Crystal; Symmetry; System; Functional; Remark; Result
N-covered Mo(100) at a coverage of 1.3 N atoms/nm², starting from the clean surface; -; 0.79 nm² surface cell; r2SCAN+rVV10; r2SCAN+rVV10's magnetism here may be an artefact; number of back bonds broken in the simulation cell 0.0
electron-induced heterolytic cleavage of gas-phase Fe(PF3) into the Fe cation and the PF3 anion; -; -; ωB97M-V//ωB97X-D3(BJ); "not checked against measurements; a ground state's spin is unsure"; 0 K thermochemical limit for the reaction 8.20 eV
the gas-phase dissociation CuCl(py) → CuCl + pyridine; -; py: pyridine; r2SCAN-D4//ωB97X-D3(BJ); not checked against measurements; energy required to break the bond at T = 0 K 2.20 eV
bare Si(100) p(2×2) surface with tilted dimers; -; "C atom (in C4H10AlO; bonded to H, O and 2 C) of reacted AlMe2(OiPr) (split into C4H10AlO (on Si) and CH3 (on Si)), 0.85 nm⁻² coverage"; r2SCAN ΔSCF on r2SCAN+rVV10 geometries; "its lab check passed, but had no case like this; other products may be lower; less sure, as electrons probably drifted into a level that the hole pulls down"; C 1s XPS peak position on a binding-energy scale zeroed at the adsorbate-free surface's vacuum level and calibrated with one measured line 292.24 eV
methylated amorphous SiO2 (a model of SiOCH), with 2.8 Si-CH3 and 1.4 OH per nm²; -; reaction O-H* + Si(nBu)(OH)3 → O-Si(nBu)(OH)2* + H2O (Si(nBu)(OH)3 = butyltrihydroxysilane), 1.45 nm² cell; r2SCAN+rVV10; "not checked against measurements; one patch of a glass that a learned potential made; the slab may have a lower form"; "reaction energy before product desorption, relative to the separated reactants -0.75 eV; reaction energy from the separated reactants to the separated products -0.48 eV; overall reaction energy, separated reactants to separated products (annealed surface) -0.63 eV; by-product desorption energy 0.28 eV"
bare rutile TiO2(110); -; ordered monolayer of the phosphonic acid C8H19O3P (R-PO(OH)2 → RPO3H* + H*, R = octyl, H* on a surface anion), 2.61 molecules per nm², 1 per cell; BEEF-vdW on rev-vdW-DF2 geometries; "not checked against measurements; sensitive to the slab's thickness"; average reaction energy per adsorbate (uncoated surface and gas as reference, negative = favourable) -2.40 eV
Ge (germanium); Fd-3m; (111) cleavage with H occupying interstitial sites on the fracture plane, hydrogen sheet concentration 3.58/nm², equivalent to 1 in every 2 primitive planar cells, neutral supercell, split at an interlayer distance of 2.46 Å; r2SCAN+rVV10 on r2SCAN geometries; "not checked against measurements; may be of another magnetic state"; "change in the work of rigid separation from the pure host value, per hydrogen atom -2.09 eV; critical stress σc for rigid cleavage, estimated at the r²SCAN peak-stress opening 10.0 GPa; estimated change in peak cohesive stress (σ_max − σ_max,pure)/σ_max,pure at the r2SCAN peak-traction opening -45.4 %"
wurtzite ZnO; P63mc; interstitial H next to interstitial H, charge 0, C3v symmetry, local vibrational mode: the 3rd highest of 3, mainly a rattling of the whole H2 molecule; PBEsol at r2SCAN's lattice; -; vibrational frequency in the harmonic approximation 692 cm-1
Si dangling bond back-bonded to two Si and one O near the HfO2/Si(001) interface; -; 0.6 Å into the Si from interface 2, the lower (001) face of Si against HfO2, total charge 0, reaction: Si-H → H in one of that atom's back bonds; HSE06 + transition-state theory with a kT/h prefactor; "one path at one site in one model; this method missed its lab check"; "base-10 logarithm of the zero-point-corrected forward rate in s⁻¹ at 125 °C -12.8; base-10 logarithm of the zero-point-corrected forward rate in s⁻¹ at 400 °C -2.0"
initially bare bixbyite Y2O3(111), after adsorbing 6.2 HCl per nm²; -; 1.94 nm² cell; r2SCAN+rVV10; a rebuilt layer, which a real surface needn't reach; "highest occupied state of the slab's upper half relative to the vacuum level -7.08 eV; LUMO level of the upper half of the slab relative to vacuum -2.52 eV"
the transition state for diffusion of H into the Al/Rh-terminated RhAl(110) surface; -; 1.3 H atoms/nm², between its most stable site up to 2.15 Å deep and that 2.15 to 4.3 Å deep; rev-vdW-DF2; -; "vibrational wavenumber of H in the frozen host (lower of two modes normal to the path) 1445 cm-1; upper transverse-mode frequency of hydrogen in the rigid-lattice approximation 1488 cm-1"
Si-terminated PtSi(011) slab (axes b < a < c) carrying adsorbed CH3C(O)CHCCH2; -; -; rev-vdW-DF2; this method missed its lab check on binding energies; "free energy of adsorption with harmonic vibrational contributions at 200 °C and 10 Pa -1.71 eV; free energy of adsorption with harmonic vibrational contributions at 300 °C and 10 Pa -1.39 eV; free energy of adsorption with harmonic vibrational contributions at 400 °C and 10 Pa -1.07 eV"
wurtzite GaN doped with 16.7% Gd on the cation sites; -; (0001) film, +3% biaxial strain, one Ga40Gd8N48 SQS; GGA-PBEsol; not checked against measurements; "static k value perpendicular to the c-axis at fixed strain 12.43; static dielectric constant parallel to c at constant strain, ε∥^S 14.67"
4H-SiC; P63mc; F on C's site next to N on C's site, 4H polytype, charge 0, C1 symmetry, atom: the defect's N, with 3 Si as neighbours; RPBE at r2SCAN's lattice; -; highest single-atom vibrational wavenumber with all other atoms frozen 804 cm-1
4-layer stack of H-MoTe2 in AbA CaC AcA CaC stacking; -; stacking listed bottom to top, anions in uppercase; rev-vdW-DF2; not checked against measurements; "difference in mean electrostatic potential at the atomic sites (layer 2 minus layer 1, counted from the bottom) 63.9 mV; difference in mean electrostatic potential at the atomic sites (layer 3 minus layer 2, counted from the bottom) 1.8 mV; difference in mean electrostatic potential at the atomic sites (layer 4 minus layer 3, counted from the bottom) -9.4 mV"
gas-phase dissociation AsH(tBu)⁺ (rearranged) → AsH + tBu⁺; -; -; ωB97M-V//ωB97X-D3(BJ); not checked against measurements; fragmentation energy at 0 K 1.20 eV
HfO2, polar orthorhombic Pca21 structure, O sublattice 1.56% vacant with no charge compensation; -; (111) film at 0% biaxial strain, Hf32O63 cell, uniform polarization reversal through the tetragonal structure; r2SCAN+rVV10; -; "cell volume per cation at the saddle point 33.07 Å^3; computed band gap (at the transition state) 2.0 eV"
amorphous Ta2O5 with 4.7 OH per nm², carrying the product of O-H* + Ru(dmbd)(CO)3 → O-Ru(CO)3(dmbd·H)*; -; reaction Ru(CO)3(dmbd·H)* + H2 → RuH(CO)3(dmbd·H)* + H* (with that H on an atom that held the fragment), 1.27 nm² supercell; HSE06-D3(BJ)//r2SCAN+rVV10; "not checked against measurements; one patch of a glass that a learned potential made; the precursor's own reaction is doubtful; the saddle may be that of another motion; the slab has a lower form"; "ΔE‡ (from the adsorbed state) 0.89 eV; ΔE‡ relative to the separated reactants 0.76 eV"
amorphous HfO2 on amorphous In3GaZn2O8; -; "O atom (bonded to 4 Hf at 2.03 to 2.32 Å; 2.5 Å from the defect's centre; 3.3 Å into the amorphous HfO2 from the interface) at an O vacancy (charge 0; 4.4 Å into the amorphous HfO2 from the interface) in a stack"; HSE; one small model of the interface; IAO partial charge on O in the ground state -0.76 e
a-In–Ga–Zn–O with cation ratio In:Ga:Zn = 2:1:2; -; "O atom (bonded to 1 In, 1 Ga and 2 Zn; 3.64 Å from the defect) at interstitial H (charge -1; as H on metal; nearest metals Ga at 1.7 Å, Ga at 1.8 Å, In at 2.7 Å, Zn at 3.0 Å and Ga at 3.3 Å)"; HSE06 on r2SCAN geometries; "such values missed their lab check; a learned potential made the glass; usually not the lowest form at this charge"; ¹⁷O quadrupolar coupling constant C_Q 2.50 MHz
Ir (iridium); Fm-3m; A-type step on the (111) surface, unreconstructed, monatomic step, from vicinal (335), terrace width 8.6 Å; r2SCAN+rVV10 on rescaled PBEsol geometries; this method missed its lab check; "step energy per repeat unit along the edge 722 meV; ledge energy per unit length 265.4 meV/Å"
aminated monoclinic HfO2(001), with 3.8 bridging NH2 and 3.8 bridging OH per nm²; -; etch step *Hf + *OH + HF(g) → *Hf-F + H2O(g) (HF turning OH into H2O), 1.06 nm² cell; r2SCAN+rVV10; "not checked against measurements; the surface is metastable, as it has a lower form"; pre-reaction adsorption energy, negative for a bound state -0.49 eV
the reaction Ta(CO)* → Ta* + CO* on Al-terminated Al3Ta(110); -; -; rev-vdW-DF2; -; "length of the breaking Ta-C bond in the transition state 3.27 Å; magnitude of the TS imaginary frequency with the slab atoms held fixed 86 cm-1; net atomic Bader charges summed over the adsorbate in the transition state -1.13 e; ZPVE correction to the forward barrier height -0.04 eV"
a-In–Ga–Zn–O with cation ratio In:Ga:Zn = 10:1:1; -; O atom (neighbours Zn at 1.93 Å (which has 4 O), In at 2.05 Å (5 O), In at 2.08 Å (6 O)), defect-free quenched configuration #1, spectral broadening 1 eV, measured ZnO peak used as the energy calibration standard; r2SCAN with half a core hole; "such values missed their lab check; a learned potential made the glass"; "O K-edge absorption onset at a cross section of 0.25 Mb 531.21 eV; O K-edge absorption centroid position in the 528–548 eV window 538.34 eV; energy of the 1st of 3 peaks in the oxygen K-edge X-ray absorption spectrum 532.9 eV; energy of the 2nd of 3 peaks in the O K-edge XANES 536.0 eV; energy position of peak 3 of 3 in the O K-edge absorption spectrum 538.6 eV"